First-principles data

Calculations on a Pca2_1 ZrO$_2$ (001) slab in vacuum (5 cation layers) (without surface passivation, polar axis along [001], surfaces designated by the film's polarization as cut) with r2SCAN+rVV10 (remark: not checked against measurements; the film left that phase as it relaxed, and what it became depends on the search) yield an effective CN in cation plane 4, counted from the surface toward which the polarization points of 5.7.